transition-state theory on r2SCAN+rVV10 gives a Ge monomer on Al(100) (remark: this method missed its lab check on barriers; the prefactor is assumed, and may be tenfold off) a per-path rate constant for adatom exchange with a surface atom at 25 °C of 0.023 s⁻¹, a per-path rate constant for adatom exchange with a surface atom at 100 °C of 16 s⁻¹, a per-path rate constant for adatom exchange with a surface atom at 250 °C of 27000 s⁻¹ and a per-path rate constant for adatom exchange with a surface atom at 400 °C of 1.6e+06 s⁻¹.